Computed values

[r2SCAN] Mg4NiAu3 (P4/mmm): Ni-3d N(EF) per eV per Ni atom = 0.59, Au-5d N(EF) per eV per Au atom = 0.044
[r2SCAN] orthorhombic CeEuAgSi3 (Fmmm): Ce-5d N(EF) per eV per Ce atom = 0.71, Ce-4f N(EF) per eV per Ce atom = 0.70, Eu-5d N(EF) per eV per Eu atom = 0.72, Eu-4f N(EF) per eV per Eu atom = 0.61, Ag-4d N(EF) per eV per Ag atom = 0.057, Si-3p N(EF) per eV per Si atom = 0.19
[r2SCAN] tetragonal Hf5Fe3 (P4/mmm): Hf-5d N(EF) per eV per Hf atom = 0.62, Fe-3d N(EF) per eV per Fe atom = 0.43
[r2SCAN] orthorhombic AcMg2Au (Cmcm): Ac-6d N(EF) per eV per Ac atom = 1.24, Ac-5f N(EF) per eV per Ac atom = 0.19, Au-5d N(EF) per eV per Au atom = 0.044
[r2SCAN] tetragonal ordered Hf0.5Ti0.5AgGe2 (P4mm): Hf-5d N(EF) per eV per Hf atom = 0.63, Ti-3d N(EF) per eV per Ti atom = 1.07, Ag-4d N(EF) per eV per Ag atom = 0.066, Ge-4s N(EF) per eV per Ge atom = 0.021, Ge-4p N(EF) per eV per Ge atom = 0.25
[r2SCAN] tetragonal ScZn2In (P4/mmm): Sc-3d N(EF) per eV per Sc atom = 1.33, Zn-3d N(EF) per eV per Zn atom = 0.015, In-5s N(EF) per eV per In atom = 0.019, In-5p N(EF) per eV per In atom = 0.45
[r2SCAN] rhombohedral Ca4MgZn2 (R-3m): Ca-3d N(EF) per eV per Ca atom = 0.66, Zn-3d N(EF) per eV per Zn atom = 0.004
[r2SCAN] Au6Zn2Al (C2/m): Au-5d N(EF) per eV per Au atom = 0.052, Zn-3d N(EF) per eV per Zn atom = 0.004, Al-3p N(EF) per eV per Al atom = 0.29
[r2SCAN] tetragonal Y2VZnN (P4/mmm): Y-4d N(EF) per eV per Y atom = 0.41, V-3d N(EF) per eV per V atom = 0.33, Zn-3d N(EF) per eV per Zn atom = 0.011, N-2p N(EF) per eV per N atom = 0.023
[r2SCAN] orthorhombic CuZn2Ga (Pmmn): Cu-3d N(EF) per eV per Cu atom = 0.074, Zn-3d N(EF) per eV per Zn atom = 0.008, Ga-4s N(EF) per eV per Ga atom = 0.088, Ga-4p N(EF) per eV per Ga atom = 0.30
[r2SCAN] tetragonal Hf2V2Ru (I4/mmm): Hf-5d N(EF) per eV per Hf atom = 0.33, V-3d N(EF) per eV per V atom = 0.70, Ru-4d N(EF) per eV per Ru atom = 0.21
[r2SCAN+U] monoclinic YbMn4Cm3O12 (Pm): Yb-5d N(EF) per eV per Yb atom = 0.016, Yb-4f N(EF) per eV per Yb atom = 3.19, Mn-3d N(EF) per eV per Mn atom = 0.11, Cm 6d PDOS at EF (states/eV/Cm atom) = 0.004, Cm 5f PDOS at EF (states/eV/Cm atom) = 0.006, O-2p N(EF) per eV per O atom = 0.052